We ran hybrid DFT (HSE06) on a neutral Rh vacancy in LaScRhSi2 in I-4m2 (25-atom cell, from the pure elements) (remark: doubtful: it includes the strain energy of another functional's geometry) and found that its formation enthalpy is 2.98 eV.